formula	space group	case	theory	remark	surface formation energy [J m⁻²]	experiment
Ba2O	P4/nmm	(100) surface, 10.1 Å film	AM05	doubtful: it includes the strain energy of another functional's geometry	0.36	-
BaIrAs2	Cmcm	(001) surface, 9.0 Å film	PBEsol	-	0.76	-
orthorhombic TiIn(0 0 1)	Pmma, no. 51	film thickness 10.2 Å	HSEsol	doubtful: it includes the strain energy of another functional's geometry	1.41	-
rhombohedral Zr2GaC(11-20)	R3m, no. 160	film thickness 9.9 Å	r²SCAN+SOC	doubtful: it includes the strain energy of another functional's geometry	1.88	-
monoclinic Pd2Au3Sn2(1 0 0)	C2/m, no. 12	film thickness 13.8 Å	r²SCAN	-	0.90	-
MgLaPt4Al2	R-3m	(11-20) surface, 8.6 Å film	HSE06	doubtful: it includes the strain energy of another functional's geometry	1.38	-
Pb2SSe	I41/amd	(001) surface, 9.0 Å film	PBEsol	-	0.30	-
hexagonal copper diselenide(0001)	P63/mmc, no. 194	film thickness 9.7 Å	PBEsol	-	0.61	-
tetragonal Ta4WMo(1 1 0)	P4/mmm, no. 123	film thickness 4.5 Å	PBEsol	-	2.92	-
tetragonal La2O(1 1 0)	P4/mmm, no. 123	film thickness 12.8 Å	PBEsol	-	0.79	-
monoclinic Cr2ZrS4(0 0 1)	C2/m, no. 12	film thickness 5.4 Å	PET-OMat-S (machine-learned potential)	-	0.20	-
rhombohedral Ba2AgSi(11-20)	R3m, no. 160	film thickness 4.6 Å	LDA	doubtful: it includes the strain energy of another functional's geometry	0.71	-
monoclinic Ba5Mg(1 0 0)	C2/m, no. 12	film thickness 6.8 Å	HSE06	doubtful: it includes the strain energy of another functional's geometry	0.30	-
Ba2CuO4	I4/mmm	(001) surface, 6.4 Å film	mBEEF	doubtful: it includes the strain energy of another functional's geometry	0.33	-
orthorhombic Ca3CrN3(0 0 1)	Cmcm, no. 63	film thickness 10.0 Å	HSE06	doubtful: it includes the strain energy of another functional's geometry	0.85	-
Ag7Zn2Ga2	Imm2	(010) surface, 11.7 Å film	BLYP	doubtful: it includes the strain energy of another functional's geometry	0.40	-
Sc2PdAg	P4/mmm	(110) surface, 7.0 Å film	vdW-DF3-opt2	doubtful: it includes the strain energy of another functional's geometry	1.34	-
monoclinic Ta4WC5(1 0 0)	C2/m, no. 12	film thickness 4.5 Å	PBEsol	-	3.65	-
tetragonal NiZrGeAs(1 0 0)	P4/nmm, no. 129	film thickness 3.7 Å	GAM	doubtful: it includes the strain energy of another functional's geometry	1.27	-
orthorhombic In2AlSb3(1 0 0)	Pmmn, no. 59	film thickness 10.0 Å	PET-MAD-S 1.6 (machine-learned potential)	-	0.34	-
hexagonal TiPdGe(10-10)	P63mc, no. 186	film thickness 10.9 Å	r²SCAN	-	1.92	-
Mo3IrPt2	P2/m	(100) surface, 9.7 Å film	HSE06	doubtful: it includes the strain energy of another functional's geometry	2.73	-
tetragonal Ca5Mg(1 1 0)	P4/mmm, no. 123	film thickness 8.4 Å	MEAM (force field)	-	0.48	-
tetragonal KMnSb(1 0 0)	P4/nmm, no. 129	film thickness 11.4 Å	SCAN+rVV10	not the ground state; doubtful: it includes the strain energy of another functional's geometry	0.61	-
CsY2TlSe4	P-6m2	(11-20) surface, 10.3 Å film	PBEsol	-	0.56	-
Au2Cu3	I4/mmm	(101) surface, 9.0 Å film	PET-OMat-S (machine-learned potential)	-	1.34	Cu0.6Au0.4 (alloy): mean surface energy 0.93 J/m² (1123 K)
orthorhombic barium zinc oxysulfide(1 0 0)	Pca21, no. 29	film thickness 15.6 Å	HSE06	-	0.34	-
rhombohedral InAl3P3Sb(11-20)	R3m, no. 160	film thickness 6.1 Å	LDA	doubtful: it includes the strain energy of another functional's geometry	0.86	-
monoclinic YO2(0 1 0)	C2/m, no. 12	film thickness 9.3 Å	HISS	doubtful: it includes the strain energy of another functional's geometry	1.51	-
monoclinic Ti3Zr2C2N3(1 0 0)	C2/m, no. 12	film thickness 17.9 Å	r²SCAN	-	3.70	-
Ti4GeC2Bi	P-6m2	(11-20) surface, 7.9 Å film	vdW-DF2	doubtful: it includes the strain energy of another functional's geometry	1.24	-
monoclinic Ba3IrO6(0 1 0)	C2/m, no. 12	film thickness 12.0 Å	MACE-MPA-0 (machine-learned potential)	not the ground state	0.63	-